DFT results

## (CH8N5)(C4N5) (No. 4)
DFT-r2SCAN results
bulk modulus: 11 GPa

## YHf4N5 (No. 87)
DFT-r2SCAN results
bulk modulus: 257 GPa

## Si2Se (Ama2)
DFT-r2SCAN results
bulk modulus: 64 GPa

## NiVTe2 (No. 164)
DFT-r2SCAN results
bulk modulus: 62 GPa

## GdFeO3-type LaTiO3
r2SCAN+U results
bulk modulus: 168 GPa

## LiMnTiO4 (No. 74)
r2SCAN+U results
bulk modulus: 125 GPa

## Ti8C4N3 (C2/m)
DFT-r2SCAN results
bulk modulus: 250 GPa

## MnFeSi (No. 164)
DFT-r2SCAN results
bulk modulus: 136 GPa

## SrCl4 (P-1)
DFT-r2SCAN results
bulk modulus: 12 GPa

## Ba2MgMoO6 (Fm-3m)
r2SCAN+rVV10 results
bulk modulus: 139 GPa

## Cu2HgSnTeS3 (No. 8)
DFT-r2SCAN results
bulk modulus: 63 GPa

## Li4Co3Fe3Sb2O16 (No. 1)
r2SCAN+U+rVV10 results
bulk modulus: 153 GPa

## Ba2Sr3CaMg2Si4O16 (No. 156)
DFT-r2SCAN results
bulk modulus: 111 GPa

## MgTi4Co5 (No. 166)
DFT-r2SCAN results
bulk modulus: 149 GPa

## Sc3Ni4Ge2Si2 (Immm)
DFT-r2SCAN results
bulk modulus: 145 GPa

## TaRhP (No. 62)
DFT-r2SCAN results
bulk modulus: 259 GPa